Within PBEsol+SOC, the tetragonal Tm-Au compound TmAu$_{2}$ (001) surface (#139) (thickness t = 9.0 Å) is found to have a workfunction of 4.65 eV.
Within GGA-PBEsol, a (001) film of MoSi2 (about 8 Å thick, with As for the outermost Si) is found to have a workfunction of 4.74 eV.
Within mBEEF, the orthorhombic Ru-Rh-Pt-Al compound RuRhPtAl$_{3}$ (010) surface (#38) (thickness t = 4.2 Å) is found to have a workfunction of 4.99 eV.
Within HSE, a (100) slab of tetragonal HfNi$_{2}$Si$_{2}$ (hafnium nickel silicide) (#129) (thickness t = 3.7 Å) is found to have a workfunction of 4.48 eV.
Within HSE, a slab model of the (001) surface of Ta$_{4}$NbC$_{5}$ (tantalum niobium carbide) (thickness ≈ 9 Å, V substituted for the outermost Ta) is found to have a workfunction of 4.04 eV.
Within GGA-PBEsol, a two-dimensional (2D) nanosheet of AgBrCl is found to have a workfunction of 6.39 eV.
The (001) surface of PdNi2Sn4 (C2/m) (10.1 Å film) was studied in GGA-PBEsol, where its workfunction equals 4.36 eV.
Within GGA-PBEsol, the tetragonal Sc-Zr-Pd compound Sc$_{2}$ZrPd (110) surface (#123) (thickness t = 11.6 Å) is found to have a workfunction of 3.56 eV.
the tetragonal Mg-Zr-Ti compound Mg$_{2}$ZrTi (110) surface (#99) (thickness t = 10.5 Å) was studied in WC, where its workfunction equals 3.56 eV.
Within GGA-PBEsol, the rhombohedral Ni-Cu-Al compound Ni$_{2}$Cu$_{4}$Al (11$\bar{2}$0) surface (#160) (thickness t = 6.4 Å) is found to have a workfunction of 4.54 eV.
A slab model of the (0001) surface of Fe-Al compound Fe$_{2}$Al (≈10-Å-thick layer, film plane {111} in the underlying cubic frame) was studied in mBEEF, where its workfunction equals 4.00 eV.
The (100) surface of Co7Cu (Imm2) (6.1 Å film) was studied in GGA-PBEsol, where its workfunction equals 4.54 eV.
Within GGA-PBEsol, a (010) slab of orthorhombic Au$_{3}$Sb$_{2}$ (gold antimonide) (#55) (thickness t = 16.8 Å) is found to have a workfunction of 4.59 eV.
Within LDA, a slab model of the (110) surface of Sc-Pt-In compound ScPt$_{2}$In (thickness ≈ 7 Å, Al substituted for the outermost In) (remark: doubtful) is found to have a workfunction of 4.36 eV.
Within r²SCAN, the orthorhombic Ca-La-Ir compound Ca$_{2}$LaIr (010) surface (#62) (thickness t = 9.6 Å) is found to have a workfunction of 2.62 eV.
Within r²SCAN+rVV10, a two-dimensional (2D) nanosheet of orthorhombic CoSeBr (#59) (thickness 1 layer) is found to have a workfunction of 6.06 eV.